hydrogen-passivated Si(110) surface with one H per outermost Si atom, O atom (in C5H3F6O2; bonded to H and C; donating an H bond to O) of reacted hexafluoroacetylacetone (enol) (turned into C5H3F6O2 (with H from the slab, on Si)), coverage 0.80 per nm²; r2SCAN ΔSCF on r2SCAN+rVV10 geometries (remark: its lab check passed, but had no case like this; other products may be lower); E$_{B}$(O 1s) (adsorbate-free surface E$_{vac}$ = 0, calibrated to one experimental line): 538.42 eV
the aqueous cleavage of the Hf-N bond of Hf(OH)3-NH2 (a cluster model of the oxidised surface of a nitride of Hf) by HF2⁻, 3 further explicit waters, etchant at 1 mol/L, a path on which the metal first binds the new group; ωB97M-V/SMD//B3LYP-D4 (remark: this method missed its lab check; includes the metal's uptake of water; the metal may hold too few waters); ΔG of the reactant complex vs. separated reactants (25 °C): -112.5 kJ mol⁻¹; G(TS1) − G(separated reactants) for Hf–F formation at 25 °C: -79.6 kJ mol⁻¹; Gibbs energy change at 25 °C from the separated reactants to the first intermediate (bond uncleaved, metal bearing a new group other than water): -152.8 kJ mol⁻¹; relative free energy of TS2 at 25 °C (Hf-F bond formation, separated reactants taken as zero): -123.7 kJ mol⁻¹; ΔG(separated reactants → Int2) at 25 °C, with the bond still intact and a new ligand other than water on the metal: -183.8 kJ mol⁻¹; free energy of the third transition state (Hf-N bond breaking) with respect to the isolated reactants at 25 °C: -130.8 kJ mol⁻¹
amorphous mixed oxide of indium, gallium and zinc in the atomic proportions 10:1:1, In atom (bonded to 5 O at 1.97 to 2.37 Å), defect-free, quenched sample 5; r2SCAN with semicore states (remark: such values missed their lab check, which had only other elements; a learned potential made the glass); ¹¹⁵In C_Q: -389 MHz
nickel monosilicide (space group Pnma), cleavage along the (100) plane, MnP-type structure, axes b < a < c, cut between atomic planes 0.73 Å apart, with Si outermost on both sides; DFT (r2SCAN); traction at a rigid opening displacement of 0.15 Å: 17.7 GPa; traction at a rigid opening displacement of 0.3 Å: 28.4 GPa; traction at a rigid opening displacement of 0.45 Å: 33.8 GPa; traction at a rigid opening displacement of 0.6 Å: 35.2 GPa; traction at a rigid opening displacement of 0.8 Å: 33.0 GPa; traction at a rigid opening displacement of 1.05 Å: 27.4 GPa
adsorbate-free Mo(110), band of the C-H stretch of CH3 bonded to two Mo and Pt (the highest in wavenumber of 3 such; one mode per cell) at the reacting site after the step Pt(MeCp)Me3 → Pt(MeCp)Me2* + Me*, 1.1 nm² cell; rev-vdW-DF2 (remark: other bonds also changed, which the equation doesn't show; the product may have lower forms); average bond length for the stretching mode: 1.105 Å
amorphous gallium zinc oxide with an atomic Ga:Zn ratio of 2:1, O atom (bonded to 2 Ga and 1 Zn; 3.13 Å from the defect) at interstitial H (charge -1; as a hydroxyl; nearest metals Ga at 2.3 Å, Zn at 2.5 Å, Ga at 2.7 Å, Zn at 2.8 Å and Ga at 2.9 Å); DFT (r2SCAN) (remark: not checked against measurements; a learned potential made the glass; metals trap two of the electrons; without the cell's charged background, about 0.2 eV higher per unit of positive charge; with the core hole its sign may differ); initial-state O 1s core-level shift (CLS) from the mean O binding energy in the defect-free film: 0.22 eV; initial-state chemical shift of the O 1s XPS binding energy from the same atom's defect-free value: 0.59 eV
the reaction AlH3(N(CH3)3)* → AlH2(N(CH3)3)* + H* on Al/Sc-terminated Al3Sc(111) precovered with 2.5 Me-amd per nm², 2.03 nm² cell, Me-amd: N,N'-dimethylacetamidinate; harmonic transition-state theory on r2SCAN+rVV10//rev-vdW-DF2 (remark: the same calculation in rev-vdW-DF2 missed its lab check on clean surfaces' barriers; the layer rearranges into a higher form than its reference, and a lower one may exist; it may split as it lands; may be too fast, as any rise to the separated fragments isn't counted); log10 of the forward rate constant in s⁻¹ at 200 °C: 12.6; log10 of the forward rate constant in s⁻¹ at 300 °C: 12.6; log10 of the forward rate constant in s⁻¹ at 400 °C: 12.7
aluminum fluoride, aluminum recoil atom, α-AlF3 structure, bonded to 6 F, 176-atom cell at 0 K, kicked along [0.3 0.7 -1 0.59], 9° from pointing at a bonded neighbour, on a line that passes 0.3 Å from the F atom 1.8 Å ahead; r2SCAN molecular dynamics (remark: not checked against measurements); stored defect energy after relaxation (67.5 eV PKA): 5.46 eV
disilicon dinitride oxide (space group Cmc2$_{1}$), nickel interstitial (Ni$_{\mathrm{i}}$), in the lowest form on its migration path; DFT (r2SCAN) (remark: a rival form or path lies close; not checked against measurements); P$_{min}$ (q = 0), lowest principal value of the elastic dipole tensor P$_{ij}$ (P > 0 for expansion): -2.3 eV; middle principal value of the elastic dipole tensor P$_{ij}$ at q = 0 (positive = expands the crystal): 0.2 eV; largest principal value of the elastic dipole tensor in charge state 0 (positive for lattice expansion): 0.7 eV
tantalum nitride (space group P$\bar{6}$m2), substrate-free layer, 1.3 nm thick, parallel to the (0001) plane, 9 atomic layers, both faces Ta-terminated, with 6.7 F atoms/nm² adsorbed in an ordered layer on the top face; RPBE on rescaled r2SCAN geometries (remark: not checked against measurements); adsorption energy per F atom relative to ½ F$_{2}$ (negative = bound, no ZPE): -4.50 eV
reaction Cu(P(CH3)3)(acac)* → Cu(CH3C(O)CHC(CH2)O)(P(CH3)3)* + H* on Al-terminated θ-CuAl2(001) precovered with 5.5 C2H5 per nm², 1.83 nm² cell, acac: acetylacetonate; r2SCAN+rVV10//rev-vdW-DF2 (remark: the same calculation in rev-vdW-DF2 missed its lab check on clean surfaces' barriers; the surface itself rearranges; the layer rearranges into a higher form than its reference, and a lower one may exist); transition-state energy relative to the gas-phase reactant: 0.22 eV
nitrided SiO2 on the polar faces of 4H-SiC, C atom (bonded to 1 H at 1.11 Å and 3 Si at 1.87 to 1.93 Å; bonded to the added H; 0.9 Å into the 4H-SiC from the interface at the Si face (0001) of 4H-SiC) at interstitial H (charge +1; 2.0 Å into the 4H-SiC from the interface at the Si face (0001) of 4H-SiC) in a stack; PBEsol ΔSCF on HSE06 geometries (remark: atoms' shifts narrowly missed their lab check; one small model of the interface); C 1s core-level shift relative to the mean binding energy inside defect-free 4H-SiC: 0.98 eV; initial-state contribution to the C 1s core-level shift relative to the mean line position inside defect-free 4H-SiC: 0.95 eV; total minus initial-state C 1s core-level shift, both referenced to the mean line inside defect-free 4H-SiC: 0.03 eV
one F atom on free-standing graphene with a single C vacancy whose 3 rim atoms are replaced by N; r2SCAN+rVV10 (remark: r2SCAN+rVV10 missed the one such barrier measured); transition-state energy E$_{TS}$ for penetration (isolated-atom reference): 1.42 eV; saddle-point energy for passage through the sheet, referenced to ½ F$_{2}$: 2.27 eV; energy at the highest point of the path through the sheet, relative to an adatom on the pristine sheet: 2.94 eV
zinc-blende silicon carbide, interstitial silicon (Si$_{\mathrm{i}}$), 3C polytype, charge +2, spin 1, about C3v symmetry; r2SCAN on HSE06 geometries (remark: the ground state is unsure; the cell is far too small for this state); summed spin population Σρ(C): 0.47 electrons; summed spin population Σρ(Si): 1.53 electrons
alpha-quartz silica (space group P3$_{2}$21), zirconium–hydrogen complex (Zr$_{\mathrm{Si}}$–H$_{\mathrm{i}}$), net spin 0 μB at charge +1 and 1 μB at charge 0; HSE06 + one-dimensional multiphonon theory (remark: one charge is never the lowest (negative U); from an extrapolated curve; near or past the s-wave limit, so it only shows fast capture; depends on where the coupling is taken; such values missed their lab check badly, and real capture can be far faster); direct MPE electron capture cross section at 300 K (initial charge +1): 4.2e-14 cm²; direct MPE electron capture cross section at 150 K (initial charge +1): 4.5e-14 cm²; direct MPE electron capture cross section at 450 K (initial charge +1): 4.8e-14 cm²; electron capture coefficient C$_{n}$ at 300 K by direct multiphonon capture, initial charge state +1: 7.1e-07 cm³/s; E$_{σ}$ for electron capture near 300 K, initial charge state q = +1: 0.01 eV
non-crystalline Al$_{2}$O$_{3}$ on top of a single MoS$_{2}$ monolayer, Mo atom (bonded to 5 S at 2.37 to 2.39 Å; 2.4 Å from the defect's centre; 2.9 Å into the monolayer MoS2 from the other interface) at an S vacancy (charge -2; spin moment 2 μB; 1.6 Å into the monolayer MoS2 from the interface) in a stack; PBEsol ΔSCF on HSE06+D3(BJ) geometries (remark: atoms' shifts narrowly missed their lab check; one small model of the interface); Mo 3d core-level shift in the initial-state approximation, with respect to the same atom in the absence of the defect: -1.44 eV; Mo 3d ΔBE, final-state part (with defect minus without, same atom): -0.07 eV